HSE06 hybrid DFT gives Sc at the Zr position in Mo$_2$ZrO$_8$ in C2/c (1 in 4) a calculated maximum bandgap in the neighbourhood of the Fermi energy of 3.936 eV, a calculated energy gap between occupied and unoccupied states of 0.109 eV, a net magnetic moment of the simulation cell (spin only) of 1 μ_B and a largest local spin magnetic moment μ$_{spin}$ of 0.271 μ_B.
HSE06 hybrid DFT gives Ta$_2$HfC$_2$(010) in Immm (4.3 Å film) a DOS within ~0.2 eV of E$_F$ of 0.451 states/eV per atom.
HSE06 hybrid DFT gives PbCdS$_2$ in P4/mmm a calculated bandgap energy of 0.0 eV.
PET-MAD-S 1.6 (machine-learned potential) gives Mo$_{10}$NbTa in C2/m a VRH shear modulus G of 89.51 GPa, a VRH Young's modulus of 228.8 GPa, a highest zone-center phonon frequency of the computed cell of 223.2 cm-1, an enthalpy of mixing ΔH$_{mix}$ from the P-3m1 end members TaMo$_5$ and NbMo$_5$ of -0.653 meV/atom, a VRH Poisson's ratio of 0.278 and a longitudinal sound speed in the polycrystalline material of 5.230 km/s.